{"compound": "bare (111) face of copper", "system": "reaction TiI4 → TiI3* + I* at a full inhibitor layer of butanethiol (bound by BuSH → C4H9S* + ½ H2; 6.1 per nm²), at a gas pressure of 10 Pa, in a 1.48 nm² simulation cell", "method": "transition-state theory on r2SCAN+rVV10", "remark": "not checked against measurements; a surface atom is drawn up, over an unknown barrier; from a constrained structure, not a true saddle; its electronic state is in doubt; with estimated vibrations", "log10 of the first-order pre-exponential factor for reaction of the adsorbed species in s⁻¹ at 400 °C": 13.1, "log10(k/s⁻¹) from the adsorbed state at 400 °C": -7.2}
{"compound": "bare (0001) face of ruthenium", "system": "reaction Ru(tmm)(CO)3 → Ru(tmm)(CO)2* + CO* (Ru(tmm)(CO)3 = tricarbonyl(trimethylenemethane)ruthenium) at a full inhibitor layer of FC6H4NH2 (bound by FC6H4NH2 → C6H5NF* + ½ H2; 2.5 per nm²), at a gas pressure of 10 Pa, in a 1.57 nm² simulation cell", "method": "transition-state theory on r2SCAN+rVV10", "remark": "not checked against measurements; from a constrained structure, not a true saddle; the inhibitors move aside, over an unknown barrier; the top may be a constrained point on the way into the layer; with estimated vibrations", "log10 of the first-order pre-exponential factor for reaction of the adsorbed species in s⁻¹ at 250 °C": 12.1, "log10(k/s⁻¹) from the adsorbed state at 250 °C": -6.5}
{"compound": "bare (110) face of tungsten", "system": "reaction AlMe3 → AlMe2* + Me* (AlMe3 = trimethylaluminium) at a full inhibitor layer of butanethiol (bound by BuSH → C4H9S* + ½ H2; 6.1 per nm²), less one molecule per cell,, at a gas pressure of 10 Pa, in a 1.48 nm² simulation cell", "method": "transition-state theory on r2SCAN+rVV10", "remark": "not checked against measurements; from a constrained structure, not a true saddle; the inhibitors move aside, over an unknown barrier; the reference layer relaxed to a lower form; the top may be a constrained point on the way into the layer; with estimated vibrations", "log10 of the first-order pre-exponential factor for reaction of the adsorbed species in s⁻¹ at 250 °C": 12.1}